GGA-PBEsol run on SbSeU (P4/nmm), (100) facet, 6.1 Å film finished: E_surf = 1.0 J/m2
r2SCAN+rVV10 run on NbSe5Te3W3 (Cm), neutral tellurium vacancy (site 3 of 3), 24-atom cell finished: mean outward relaxation of the nearest neighbours around the defect = -0.190 Å, maximum atomic displacement in the host lattice = 0.244 Å